formula & system & method & remark & E$_{elec}$(products) − E$_{elec}$(reactants) [eV] & free energy change of the reaction at 200 °C, 1 bar of each gas [eV] & free energy change of the reaction at 300 °C, 1 bar of each gas [eV] & free energy change of the reaction at 400 °C, 1 bar of each gas [eV] \\
\hline
the reaction Ir(MeCp)(cod)(g) + 9/2 chd(g) → Ir(s) + 9/2 C6H6(g) + 7 C2H4(g) & chd: 1,3-cyclohexadiene, cod: 1,5-cyclooctadiene & r2SCAN+rVV10//rev-vdW-DF2 & this method missed its lab check, putting depositions too far uphill & 1.14 & -4.05 & -5.03 & -6.00 \\